Simulation summary

formula  space group  system  theory  remark  result
Ga<sub>3</sub>In<sub>4</sub>P<sub>3</sub>Sb<sub>4</sub>  P1  -  optB86b-vdW  doubtful: the k-points may have missed a band edge, or a crossing of bands  theoretical energy gap between occupied and unoccupied states 0.088 eV
SnAlFe<sub>6</sub>  P4/mmm  neutral B in an interstitial position, 32-atom supercell, referenced to the pure elements  r²SCAN  doubtful: it includes the strain energy of another functional's geometry  ΔE<sub>f</sub> 1.2 eV
SnHgAs<sub>2</sub>  I-42d  Ge-for-Sn substitution, 1 of 8 replaced  MACE-MPA-0 (machine-learned potential)  -  substitution energy E<sub>sub</sub> 0.2 eV
CsBH<sub>4</sub>  -  film, in (001) orientation,, approximately 14 Å thick, indexed in the unit cell of the ordered structure  PBEsol+D3(BJ)  -  E<sub>vac</sub> − E<sub>CBM</sub> 1.1 eV
AlTe  C2/m  isolated sheet, 1L  HSE06@PBE  -  theoretical minimum vertical band gap 2.583 eV
VNbAs<sub>2</sub>Te<sub>2</sub>  C2/c  -  r²SCAN  -  electronic density of states near the Fermi level (within about 0.4 eV) 0.431 states/eV per atom; spin polarisation of the electronic states near the Fermi level 40.10 %; max. atomic spin moment m<sub>s</sub> 1.786 μB; NbAsTe–VAsTe mixing energy (Immm endmembers as reference) -16.65 meV per atom
SnSiGe<sub>2</sub>  Imm2  (110) surface, hydrogen-terminated film, 3.9 Å thick  LDA  -  theoretical minimum vertical band gap 2.905 eV
Al<sub>2</sub>InPAs<sub>2</sub>  P3m1  -  r²SCAN  -  theoretical width of the largest electronic gap close to E<sub>F</sub> 1.315 eV; theoretical energy gap between occupied and unoccupied states 1.315 eV
TlKS  P2<sub>1</sub>/m  (100) surface, film thickness 22.2 Å  vdW-DF3-opt1  doubtful: it includes the strain energy of another functional's geometry  surface energy γ 0.3 J/m²
CsC  Pnma  P-for-C substitution (6-fold site), 1 of 16 replaced  GGA-PBEsol  -  substitution energy E<sub>sub</sub> 0.3 eV
K2UF6  P-62m  -  r²SCAN  -  max. atomic spin moment m<sub>s</sub> 1.699 μB
RuRb<sub>2</sub>Cl<sub>4</sub>Br<sub>2</sub>  I4/mmm  (100) surface, film thickness 10.7 Å  HSE06  -  theoretical band-gap energy 1.6 eV
Cu2AlBS4  I-4  -  DD-RSH-CAM  -  theoretical width of the largest electronic gap close to E<sub>F</sub> 3.562 eV; theoretical energy gap between occupied and unoccupied states 3.562 eV
AuTaHf  P4/nmm  (100) surface, film thickness 10.3 Å  r2SCAN+SOC  doubtful: it includes the strain energy of another functional's geometry  surface energy γ 2.3 J/m²
AgHgSI  P212121  (010) surface, 11.3 Å film  PET-OMat-S (machine-learned potential)  -  surface energy γ 0.1 J/m²
K2PtTe2  C2/m  Sb substituting for Te, 1 in 14  r2SCAN+D3(BJ)-ATM  doubtful: it includes the strain energy of another functional's geometry  substitution energy E<sub>sub</sub> 1.3 eV
Ti<sub>3</sub>SiC  -  film, in (001) orientation,, ca. 12 Å thick, in the ordered crystal's own setting, outermost Ti sites occupied by Ta  GGA-PBEsol  -  average nearest-neighbor distance 2.179 Å; geometric thickness (center to center of the outermost atoms) 10.60 Å; nearest-neighbour distance from a substitution site to the rest of the slab 2.037 Å
La8CuSn2  P-1  (010) surface, 6.4 Å film  HSE03  -  electronic density of states near the Fermi level (within about 0.2 eV) 0.643 states/eV per atom
ZrSrO<sub>3</sub>  Pnma  Bi-for-Zr substitution, 1 of 8 replaced  B3PW91  -  theoretical width of the largest electronic gap close to E<sub>F</sub> 1.954 eV; theoretical energy gap between occupied and unoccupied states 0.000 eV
Mg2Cr2O7  -  (110) film, about 15 Å thick (on the ordered crystal's own axes), with Se for the outermost O  GGA-PBEsol  -  max. atomic spin moment m<sub>s</sub> 1.676 μB
Al<sub>3</sub>B<sub>2</sub>As<sub>5</sub>  Imm2  (100) surface, film thickness 3.7 Å  HISS  -  E<sub>vac</sub> − E<sub>CBM</sub> 3.7 eV
NiMg<sub>2</sub>S<sub>2</sub>O<sub>2</sub>  Cmmm  -  GGA-PBEsol  -  cell volume per atom 13 Å³/atom
Al<sub>4</sub>Ru<sub>2</sub>Co<sub>4</sub>WTi  Pmm2  -  GGA-PBEsol  -  electronic density of states near the Fermi level (within about 0.4 eV) 0.574 states/eV per atom; spin polarisation of the electronic states near the Fermi level 16.95 %; max. atomic spin moment m<sub>s</sub> 0.925 μB; TiWRu<sub>6</sub>Al<sub>4</sub>–TiWCo<sub>6</sub>Al<sub>4</sub> mixing energy (Pmmm endmembers as reference) 0.782 meV per atom
HfSnO4  I-4m2  In substituting for Hf, 1 in 5  SevenNet-0 (machine-learned potential)  -  substitution energy E<sub>sub</sub> 7.1 eV
Cs3AgF4  Immm  (100) surface, 4.0 Å film  r2SCAN+rVV10  -  surface energy γ 0.3 J/m²
Cu<sub>4</sub>Y<sub>3</sub>Si<sub>2</sub>  C2/m  neutral missing Y atom (site 2 of 2), cell size N<sub>atoms</sub> = 27  r²SCAN  -  mean radial displacement of the defect's first coordination shell (positive outward) -0.064 Å; displacement d<sub>max</sub> of the most displaced host atom 0.180 Å
Sr<sub>6</sub>SiSn<sub>2</sub>  P-62m  -  r²SCAN  -  lattice constant a 8.734 Å; length of lattice vector c 5.010 Å; ρ 3.970 g/cm3; average nearest-neighbor distance 3.420 Å; min. internuclear distance 3.316 Å
NiNbTaSi<sub>2</sub>  Cm  -  GGA-PBEsol  -  bulk modulus K 223 GPa
HfTaS2Te2  P3m1  arsenic on the sulfur site (next to 3 Ta), 1 in 8  rVV10  -  electronic density of states near the Fermi level (within about 0.4 eV) 0.467 states/eV per atom
MnNa<sub>2</sub>Br<sub>2</sub>Cl<sub>2</sub>  Pmm2  -  r²SCAN  -  bulk modulus K 19 GPa
KRbC<sub>2</sub>  Pnma  (010) surface, film thickness 14.3 Å  r²SCAN  -  E<sub>vac</sub> − E<sub>CBM</sub> 0.5 eV
PdCo<sub>2</sub>Fe<sub>3</sub>  P4/mmm  (101) surface, film thickness 10.4 Å  HSE06  -  electronic density of states near the Fermi level (within about 0.2 eV) 0.305 states/eV per atom; spin polarisation of the electronic states near the Fermi level -19.56 %; max. atomic spin moment m<sub>s</sub> 3.462 μB